ordered In₀.₅Ga₀.₅Te₀.₅S₂.₅ (P1) | r2SCAN | theoretical band gap: 2.18 eV
3R-silver indium oxide | RS-DDH | theoretical band gap: 1.95 eV; vs experiment: band gap = 1.9 eV (α, delafossite)